Calculated properties

crystal & symmetry & case & theory & remark & electron affinity (EA) [eV] \\
\hline
AlBAs2 & #12 & (110)-oriented surface, film thickness 3.5 Å & LDA & - & 4.8 \\
LiSbSe2 & #129 & ultrathin sheet, 1L & HSE06 & doubtful: the step to a band edge, which was taken from another method's bands, may not hold here & 4.5 \\
Hg3AsSe3SI & #186 & ultrathin sheet, 2-layer-thick film & HSE06@PBE & doubtful & 3.7 \\
HfTiO4 & #31 & (100)-oriented surface, film thickness 7.8 Å & HSE06 & - & 2.9 \\